Calculated properties

* Rb3PSe4 (I-43m, cubic), fixed Rb3SbSe4 cell: r2SCAN calculated E_gap 2.31 eV
* Bi4O4TeS (Cmmm, orthorhombic): PBEsol wavenumber of the lowest-lying optical phonon at the Brillouin zone centre (negative if imaginary) -35.83 cm^-1
* AgLaSn (I4/mmm): HISS (remark: doubtful: the average over energy may be far from the value at the Fermi level itself, and can even change the other way) electronic density of states near the Fermi level (within about 0.2 eV) 0.807 states/eV per atom
* LaAg4Zn2 (I4/mmm, tetragonal), fixed LaAg4Al2 cell: r2SCAN+D3(BJ)-ATM+SOC electronic density of states near the Fermi level (within about 0.2 eV) 0.459 states/eV per atom
* TaNb2Si2 (P4/mbm): HSE06 Θ_D (elastic) 501.3 K
* ZrTiSe4 (P2/m, monoclinic), (100) plane strained biaxially by +3%: HSE06+D3(BJ) (remark: without LO-TO splitting) highest-frequency Γ mode without LO–TO splitting 290 cm^-1
* SnSi5 (Imm2, orthorhombic): PET-OMAD-S (machine-learned potential) Θ_D (elastic) 412.6 K
* Mg2WRh3 (P4/mmm, tetragonal): HSE06 (remark: doubtful: it includes the strain energy of another functional's geometry) formation energy per atom -0.45 eV per atom
* V3Cu2 (I4/mmm, tetragonal): PBEsol C33 299.9 GPa, C44 67.09 GPa, ν_H 0.332, longitudinal sound velocity v_l (polycrystalline) 6.174 km/s, shear sound speed (polycrystalline) 3.099 km/s, Θ_D (elastic) 447.9 K
* Na2PbHgCl6 (R3, rhombohedral): PBEsol ε_∞ (isotropic average) 3.888, orientationally averaged refractive index in the long-wavelength limit 1.972
* SrCa2As2 (P-3m1, trigonal): LDA (remark: without LO-TO splitting) highest-frequency Γ mode without LO–TO splitting 223 cm^-1
* Ta2RhAl3 (P6_3/mmc, hexagonal): PBEsol volume per atom 15.1 Å3/atom
* chalcopyrite ZnSnN2, uniaxial strain ∥ [001]: +2%: B1WC calculated direct band gap 1.006 eV
* Cs2Na2MgZnO4 (C2, monoclinic): r2SCAN electron effective mass 0.34 m₀
* KRbH2I4 (I422): BEEF-vdW bulk modulus 9 GPa
* LaGaF6 (R-3, rhombohedral): PBEsol wavenumber of the lowest-lying optical phonon at the Brillouin zone centre (negative if imaginary) 46.24 cm^-1, ε_∞ (isotropic average) 2.133, orientationally averaged refractive index in the long-wavelength limit 1.461, optical anisotropy Δn (n_e − n_o) 0.003
* CuSnAsSb (R3m): PBEsol volume per atom 25.6 Å3/atom
* ZnSiO3 (Amm2): MACE-MPA-0 (machine-learned potential) wavenumber of the lowest-lying optical phonon at the Brillouin zone centre (negative if imaginary) 88.39 cm^-1
* KAu2PSe4 (I222): SevenNet-l3i5 (machine-learned potential) formation energy per atom -0.36 eV per atom
* Ga4P2AsSb (P-4m2, tetragonal): optB88-vdW calculated E_gap 0.37 eV
* Nb6GePt (Pm-3, cubic): SG4 formation energy per atom -0.38 eV per atom
* TaRh3Zn2 (P4/mmm, tetragonal): HSE06 calculated E_gap 0.00 eV
* BaReF6 (R-3, rhombohedral): r2SCAN formation energy per atom -3.05 eV per atom
* HfPd3Au2 (Cmmm, orthorhombic): PBEsol wavenumber of the lowest-lying optical phonon at the Brillouin zone centre (negative if imaginary) 88.07 cm^-1
* ZrIr2Fe (P4/mmm, tetragonal): HSE06 (remark: doubtful: the cell isn't fully relaxed) net magnetization 0.95 Bohr magnetons per atom
* Ti3AlC (Pm-3m, cubic), (001) plane strained biaxially by +1.2%: HSE06 calculated E_gap 0.00 eV
* WRu3 (P6_3/mmc, hexagonal): r2SCAN ρ_ab (phonon-limited, 300 K) 37.23 μΩ-cm, phonon-induced electrical resistivity in the c direction at 300 K 19.46 μΩ-cm, EPC constant λ 0.888, electron mean free path at 300 K 3.332 nm
* Cs6Te2SeS (P3, trigonal), fixed Fr6Te2SeS cell: HSE06 wavenumber of the lowest-lying optical phonon at the Brillouin zone centre (negative if imaginary) 36.00 cm^-1
* In2Ga2AlSb5 (Imm2, orthorhombic): r2SCAN wavenumber of the lowest-lying optical phonon at the Brillouin zone centre (negative if imaginary) 38.29 cm^-1, mean phonon thermal conductivity κ_ph at a temperature of 300 K 12.52 W/m·K, average κ_L at 300 K (isotopically pure) 12.62 W/m·K
* WIr2 (Cmcm, orthorhombic): r2SCAN EPC constant λ 0.379, electron mean free path at 300 K 7.461 nm
* InGa3Te2S2 (P3m1, trigonal), external pressure of 3 GPa: HSE06+D3(BJ) calculated E_gap 0.62 eV
* Ag4Zn2InGa (Cmmm, orthorhombic), +1.5% strain along the [001] axis, no transverse cell relaxation: PBEsol wavenumber of the lowest-lying optical phonon at the Brillouin zone centre (negative if imaginary) 16.57 cm^-1